At the r2SCAN+rVV10 level, a Mg atom (bonded to 10 C, and to O of the surface) of intact adsorbed MgCp2 on (0001) surface of β-Si3N4 with OH and NH coverages of 6.0 and 6.0 nm⁻² (surface coverage 0.67 nm⁻²) (remark: the surface is metastable, as it has a lower form) shows a shortest Mg–C bond length of 2.35 Å, a maximum Mg–C bond length of 2.51 Å, a bond length between adsorbate Mg and surface O of 2.17 Å and a height relative to the topmost heavy atom of the surface before adsorption of 2.2 Å.